First-principles data

[r2SCAN-L] Zr3S4SeTe in #156 (remark: doubtful: it includes the strain energy of another functional's geometry): E_f = -1.6 eV per atom
[PET-MAD-S 1.6 (machine-learned potential)] AlB2-type tantalum diboride in #191, [11-20] axis strained uniaxially by +1.2%: E_strain = 1.684 meV/atom, longitudinal stress in uniaxial tension (+) or compression (−) = 4.983 GPa